In2GaNAs2 [Imm2], (100) surface, 5.9 Å film by PBE => ionization energy 4.9 eV
ZrTiS2Se2 [P-3m1], neutral V_S defect, 24-atom supercell by PBE+D3(BJ) => mean outward shift of the defect site's first shell of neighbours 0.259 Å, largest shift of a host atom 0.269 Å